{"formula": "triclinic S3Sn2Te5W2", "sg": "No. 1", "xc": "HSEsol", "density of states within about 0.4 eV of the Fermi energy [states/eV per atom]": 0.340}
{"formula": "MgTiCu4In2", "sg": "P4/mmm", "case": "Pt substituting for Cu, 1 in 16", "xc": "HISS", "density of states within about 0.4 eV of the Fermi energy [states/eV per atom]": 0.265}
{"formula": "tetragonal Pd5SSc", "sg": "No. 123", "case": "neutral point defect Sc_{Pd} (12-fold site), 28 atoms/cell", "xc": "LDA (VWN)", "density of states within about 0.4 eV of the Fermi energy [states/eV per atom]": 0.459}
{"formula": "tetragonal Mo4TaW2", "sg": "No. 107", "case": "neutral point defect W_{Ta}, 35 atoms/cell", "xc": "rev-vdW-DF2", "density of states within about 0.4 eV of the Fermi energy [states/eV per atom]": 0.502}